First-principles data

When LiIrNiGa intermetallic (space group Imm2, #44) is calculated with DFT-r2SCAN, the ρ is 11.25 g/cc, the mean nearest-neighbour (NN) spacing is 2.503 Å and the Li–neighbour distance averaged over the 8 closest atoms is 2.504 Å.
We ran r²SCAN+rVV10 on NbWSe$_2$Te$_2$ (space group P3m1, #156) and found that its ρ is 7.962 g/cc, its mean nearest-neighbour (NN) spacing is 2.633 Å, its cell parameter a is 3.493 Å, its lattice constant c is 13.62 Å and its ⟨d$_{NN}$⟩ (W site, 6-fold coordination) is 2.643 Å.
When Cs2AcLaSe4 (space group P2/m) is calculated with DFT-HSE06, the ρ is 5.227 g/cc, the mean nearest-neighbour (NN) spacing is 3.219 Å, the cell parameter a is 7.890 Å, the b is 4.555 Å, the lattice constant c is 8.779 Å and the interaxial angle β in the conventional cell is 107.4 degrees.
When magnesium mercury selenide (Mg$_3$HgSe$_4$) (space group R$\bar{3}$m, #166) is calculated with DFT-PBEsol, the ρ is 5.807 g/cc, the mean nearest-neighbour (NN) spacing is 2.748 Å, the cell parameter a is 3.907 Å, the lattice constant c is 38.25 Å and the ⟨d$_{NN}$⟩ (Hg site, 6-fold coordination) is 2.834 Å.
When scandium niobium sulfide (ScNbS$_4$) (space group P2/c, #13) is calculated with DFT-r2SCAN, the ρ is 3.459 g/cc, the mean nearest-neighbour (NN) spacing is 2.438 Å, the cell parameter a is 5.718 Å, the b is 7.155 Å, the lattice constant c is 6.246 Å and the interaxial angle β in the conventional cell is 91.33 degrees.
When Be$_2$Zn$_3$CdSe$_3$STe$_2$ (space group P1, #1) is calculated with DFT-r2SCAN, the ρ is 5.139 g/cc, the mean nearest-neighbour (NN) spacing is 2.344 Å, the cell parameter a is 6.932 Å, the b is 6.955 Å, the lattice constant c is 6.959 Å and the Se–neighbour distance averaged over the 4 closest atoms is 2.440 Å.
When MgLiTe2 (space group Amm2) is calculated with DFT-PBEsol, the ρ is 4.402 g/cc, the mean nearest-neighbour (NN) spacing is 2.802 Å, the cell parameter a is 5.360 Å, the b is 5.434 Å, the lattice constant c is 7.419 Å and the ⟨d$_{NN}$⟩ (Li site, 7-fold coordination) is 2.958 Å.
We ran DFT-r2SCAN on Nb$_5$W intermetallic (space group Cmmm, #65) and found that its ρ is 10.19 g/cc, its mean nearest-neighbour (NN) spacing is 2.808 Å, its cell parameter a is 4.659 Å, its b is 13.88 Å, its lattice constant c is 3.265 Å and its ⟨d$_{NN}$⟩ (W site, 8-fold coordination) is 2.816 Å.
When CaPdSiN (space group P4/nmm) is calculated with DFT-r2SCAN, the ρ is 4.971 g/cc, the mean nearest-neighbour (NN) spacing is 2.027 Å, the cell parameter a is 3.813 Å, the lattice constant c is 8.667 Å and the ⟨d$_{NN}$⟩ (Pd site, 4-fold coordination) is 2.427 Å.
We ran DFT-HSE06 on Ga2ZnGeO6 (space group R3) and found that its ρ is 6.379 g/cc, its mean nearest-neighbour (NN) spacing is 1.908 Å, its cell parameter a is 4.992 Å, its lattice constant c is 13.51 Å and its ⟨d$_{NN}$⟩ (Ga site, 6-fold coordination) is 2.000 Å.
When Ni2CuAl (space group Pmmm) is calculated with DFT-r2SCAN, the ρ is 7.664 g/cc, the mean nearest-neighbour (NN) spacing is 2.461 Å, the cell parameter a is 2.703 Å, the b is 3.151 Å, the lattice constant c is 5.288 Å and the ⟨d$_{NN}$⟩ (Ni site, 12-fold coordination) is 2.532 Å.
We ran DFT-r2SCAN on Sr$_2$Rh intermetallic (space group Fm$\bar{3}$m, #225) and found that its ρ is 4.758 g/cc, its mean nearest-neighbour (NN) spacing is 3.159 Å, its cell parameter a is 7.296 Å and its ⟨d$_{NN}$⟩ (Rh site, 8-fold coordination) is 3.159 Å.
We ran DFT-PBEsol on orthorhombic Y4Ag3AuTe2 (space group Imm2, no. 44) and found that its ρ is 7.347 g/cc, its mean nearest-neighbour (NN) spacing is 2.917 Å, its cell parameter a is 4.516 Å, its b is 14.46 Å, its lattice constant c is 7.832 Å and its Ag–neighbour distance averaged over the 3 closest atoms is 2.602 Å.
When Au$_2$Al intermetallic (space group P$\bar{6}$2m, #189) is calculated with DFT-PBEsol, the ρ is 14.34 g/cc, the mean nearest-neighbour (NN) spacing is 2.709 Å, the cell parameter a is 7.568 Å, the lattice constant c is 2.948 Å and the Au-site bond distance averaged over the first neighbor shell is 2.881 Å.
When zirconium nitride (Zr$_4$N) (space group Cmmm, #65) is calculated with DFT-r2SCAN, the ρ is 6.420 g/cc, the mean nearest-neighbour (NN) spacing is 2.251 Å, the cell parameter a is 7.588 Å, the b is 7.788 Å, the lattice constant c is 3.317 Å and the Zr-site bond distance averaged over the first neighbor shell is 2.256 Å.
We ran DFT-r2SCAN on titanium tin carbide (Ti$_3$SnC) (space group Pm$\bar{3}$m, #221) and found that its ρ is 6.000 g/cc, its mean nearest-neighbour (NN) spacing is 2.293 Å, its cell parameter a is 4.234 Å and its ⟨d$_{NN}$⟩ (Sn site, 12-fold coordination) is 2.994 Å.
When ScPt$_2$Ga intermetallic (space group I4/mmm, #139) is calculated with DFT-r2SCAN, the ρ is 13.26 g/cc, the mean nearest-neighbour (NN) spacing is 2.792 Å, the cell parameter a is 4.062 Å, the lattice constant c is 7.663 Å and the ⟨d$_{NN}$⟩ (Ga site, 12-fold coordination) is 2.819 Å.
We ran DFT-r2SCAN on gold palladium antimonide (AuPdSb) (space group P2$_1$3, #198) and found that its ρ is 11.30 g/cc, its mean nearest-neighbour (NN) spacing is 2.669 Å, its cell parameter a is 6.299 Å and its ⟨d$_{NN}$⟩ (Pd site, 4-fold coordination) is 2.718 Å.
When BeZn$_5$S$_4$Te$_2$ (space group Cm, #8) is calculated with DFT-r2SCAN, the ρ is 4.641 g/cc, the mean nearest-neighbour (NN) spacing is 2.328 Å, the cell parameter a is 14.51 Å, the b is 3.925 Å, the lattice constant c is 9.403 Å and the interaxial angle β in the conventional cell is 106.0 degrees.
We ran DFT-HSE06 on scandium gallium aluminum nitride (Sc$_3$GaAlN$_5$) (space group I4mm, #107) and found that its ρ is 4.801 g/cc, its mean nearest-neighbour (NN) spacing is 2.120 Å, its cell parameter a is 3.098 Å, its lattice constant c is 21.74 Å and its ⟨d$_{NN}$⟩ (Ga site, 6-fold coordination) is 2.191 Å.
We ran DFT-r2SCAN on PbLaAuSeTe$_2$ (space group Cmcm, #63) and found that its ρ is 8.095 g/cc, its mean nearest-neighbour (NN) spacing is 2.878 Å, its cell parameter a is 4.388 Å, its b is 14.81 Å, its lattice constant c is 11.08 Å and its ⟨d$_{NN}$⟩ (Au site, 4-fold coordination) is 2.747 Å.
We ran DFT-r2SCAN on ZnRh2Pt (space group I4/mmm) and found that its ρ is 13.83 g/cc, its mean nearest-neighbour (NN) spacing is 2.693 Å, its cell parameter a is 3.861 Å, its lattice constant c is 7.513 Å and its ⟨d$_{NN}$⟩ (Zn site, 12-fold coordination) is 2.706 Å.
When barium hafnium zirconium oxide (Ba$_2$HfZrO$_6$) (space group Fm$\bar{3}$m, #225) ((001) biaxial strain, ε = -3%) is calculated with DFT-r2SCAN, the ρ is 7.579 g/cc, the mean nearest-neighbour (NN) spacing is 2.211 Å, the shortest bond length from Zr to its first coordination sphere is 2.039 Å, the d$_{max}$ from Zr to its first coordination shell is 2.144 Å and the (001) out-of-plane strain is 1.724 %.
When zirconium monoxide (space group P4/nmm, #129) is calculated with DFT-PBEsol, the ρ is 7.103 g/cc, the mean nearest-neighbour (NN) spacing is 2.246 Å, the cell parameter a is 3.066 Å, the lattice constant c is 5.334 Å and the ⟨d$_{NN}$⟩ (O site, 6-fold coordination) is 2.331 Å.